Computed values

Mo₂O₆Sc (space group P2₁/c) was studied in DFT-HSE06, where its ΔE_f equals -2.4 eV per atom.
B₂BaO₅Zn (space group C2) was studied in DFT-r2SCAN, where its ΔE_f equals -2.6 eV per atom.